Formula & Symmetry & Functional & Remark & ω$_{max}$(Γ) [cm-1] \\
\hline
BaAg2 & P6/mmm & DFT (PBEsol) & without LO-TO splitting & 134 \\
Fe$_{8}$Ir & No. 139 & PET-OMat-S (machine-learned potential) & without LO-TO splitting & 316 \\
Mg$_{6}$Pd$_{5}$Sn & No. 71 & PET-OMAD-S (machine-learned potential) & doubtful: it relaxed to a cell whose proportions differ from the given one's by over 8%; without LO-TO splitting & 301 \\
Ba$_{2}$RhPdGa & No. 129 & PET-MAD-S 1.6 (machine-learned potential) & without LO-TO splitting & 224 \\
RuCo$_{2}$Ag & No. 156 & SevenNet-0 (machine-learned potential) & without LO-TO splitting & 347 \\
IrCo$_{5}$Al$_{6}$ & No. 65 & DFT (PBEsol) & without LO-TO splitting & 432 \\
Nb$_{6}$WPt & No. 139 & PET-OMAD-S (machine-learned potential) & without LO-TO splitting & 220 \\
Mg$_{2}$Cd$_{2}$S$_{3}$Te & No. 156 & PET-OMat-S (machine-learned potential) & without LO-TO splitting & 337 \\
AcZnAsO & P4/nmm & DFT (PBEsol) & without LO-TO splitting & 418 \\
La$_{3}$Pd$_{2}$Ag & No. 167 & DFT (PBEsol) & without LO-TO splitting & 151 \\
LaHS$_{2}$ & No. 11 & SevenNet-l3i5 (machine-learned potential) & without LO-TO splitting & 2688 \\
HfNb$_{2}$MoC$_{4}$ & No. 12 & PET-MAD-S 1.6 (machine-learned potential) & without LO-TO splitting & 673 \\
Ni3Cu4 & C2/m & MEAM (force field) & without LO-TO splitting & 270 \\
Ir$_{2}$Ni$_{5}$Ga & No. 69 & r2SCAN meta-GGA & without LO-TO splitting & 260 \\
Zn$_{5}$S$_{4}$Te & No. 82 & MACE-MPA-0 (machine-learned potential) & without LO-TO splitting & 288 \\
Rb$_{2}$NiSb$_{2}$ & No. 63 & DFT (PBEsol) & without LO-TO splitting & 277 \\
ZrIrPdAl & No. 216 & PET-OMat-S (machine-learned potential) & without LO-TO splitting & 245 \\
Co$_{3}$Cu$_{2}$ & No. 166 & DFT (PBEsol) & without LO-TO splitting & 308 \\
IrRh$_{2}$Pt & No. 123 & PET-OMAD-S (machine-learned potential) & without LO-TO splitting & 227 \\
SrMgPdSi$_{2}$ & No. 119 & SevenNet-0 (machine-learned potential) & without LO-TO splitting & 339 \\
LuBiO$_{3}$ & No. 62 & DFT (PBEsol) & without LO-TO splitting & 574 \\
Au$_{7}$Ag$_{2}$ & No. 162 & EAM (force field) & without LO-TO splitting & 150 \\
Ti$_{2}$NbRu$_{3}$ & No. 123 & SevenNet-l3i5 (machine-learned potential) & without LO-TO splitting & 265 \\
Ca$_{3}$Bi$_{2}$Sb & No. 193 & DFT (PBEsol) & without LO-TO splitting & 179 \\